First-principles data

YZrFe4 (No. 216) | r2SCAN+DMFT at 600 K with a fixed double counting, paramagnetic | paramagnetic DMFT band gap: 0.0 eV